Simulation summary

According to TM, a neutral In-on-Te antisite (next to 2 In, 1 La and 3 Sr) in Sr2LaInTe4 (space group P2/m) (32-atom cell) has a calculated largest Eg near the Fermi energy of 0.481 eV and a calculated HOMO-LUMO gap of 0.000 eV. According to DD-r2SCANH, a neutral manganese vacancy in tetragonal Rb3Mn2Br7 (space group I4/mmm) (periodic cell with 24 atoms) (remark: not the ground state) has a calculated largest Eg near the Fermi energy of 2.467 eV, a calculated HOMO-LUMO gap of 0.000 eV, a total magnetic moment per cell of 13 μ_B and a maximum site-projected spin moment of 4.472 μ_B. At the DD-RSH-CAM+SOC level, Hg3STe2 (space group C2) shows a calculated largest Eg near the Fermi energy of 1.562 eV and a calculated HOMO-LUMO gap of 1.562 eV. At the r2SCAN+D3(BJ) level, a hafnium atom occupying an yttrium lattice site in monoclinic NaYPO4F (space group C2/m) (on 1 of 4 sublattice sites) shows a calculated largest Eg near the Fermi energy of 5.543 eV and a calculated HOMO-LUMO gap of 0.665 eV. At the DFT-PBEsol level, a tellurium atom occupying a sulfur lattice site (site 2 of 2) in monoclinic ordered SnS1.5Se0.5 (space group C2) (on 1 of 18 sublattice sites) shows a calculated largest Eg near the Fermi energy of 1.303 eV and a calculated HOMO-LUMO gap of 1.303 eV. At the DFT-HSE06 level, a neutral tellurium-on-cadmium antisite defect (next to 4 S) in orthorhombic ordered Cd0.75Zn0.25S0.5Te0.5 (space group Pmm2) (periodic cell with 32 atoms) shows a calculated largest Eg near the Fermi energy of 0.883 eV, a calculated HOMO-LUMO gap of 0.883 eV, a total magnetic moment per cell of 2 μ_B and a maximum site-projected spin moment of 0.724 μ_B. At the DFT-HSE06 level, an iodine atom occupying a bromine lattice site (15-fold site) in hexagonal Sr7H12Br2 (space group P-6) (on 1 of 6 sublattice sites) shows a calculated largest Eg near the Fermi energy of 4.718 eV and a calculated HOMO-LUMO gap of 4.718 eV. According to DFT (LDA), As substituting for N (next to 2 Sc and 4 Y) in Y3Sc2InN6 (space group P2/m) (1 in 12) has a calculated largest Eg near the Fermi energy of 0.439 eV and a calculated HOMO-LUMO gap of 0.439 eV. According to DFT-HSE06, a selenium atom occupying a tellurium lattice site (next to 3 Sc) in trigonal Sc2GeSb2Te7 (space group P-3m1) (on 1 of 21 sublattice sites) has a calculated largest Eg near the Fermi energy of 0.534 eV and a calculated HOMO-LUMO gap of 0.534 eV. According to DFT-HSE06, a bismuth atom occupying a germanium lattice site (site 2 of 2) in monoclinic ordered Sn0.25Ge0.75O2 (space group C2) (on 1 of 6 sublattice sites) has a calculated largest Eg near the Fermi energy of 1.756 eV, a calculated HOMO-LUMO gap of 1.685 eV, a total magnetic moment per cell of 1 μ_B and a maximum site-projected spin moment of 0.289 μ_B. At the HISS level, Cs2RbFeF6 (space group Fm-3m) (remark: doubtful) shows a calculated largest Eg near the Fermi energy of 6.481 eV. According to DFT-HSE06, a phosphorus atom occupying a nitrogen lattice site in cubic NaBa4B3N6 (space group Im-3m) (on 1 of 12 sublattice sites) has a calculated largest Eg near the Fermi energy of 3.102 eV and a calculated HOMO-LUMO gap of 3.102 eV.